{"compound": "aqueous-phase reaction between H₂O and Zr(OH)₃(OSi(OH)₃) producing Si(OH)₄ and Zr(OH)₄", "system": "1 molar in pure water, molecules treated as undissociated, explicit solvent omitted", "method": "LC-ωPBE-D3(BJ)/SMD//B3LYP-D4", "remark": "checked against only a few measurements", "free-energy change ΔG from reactants to products at 25 °C [kJ/mol]": 14.9}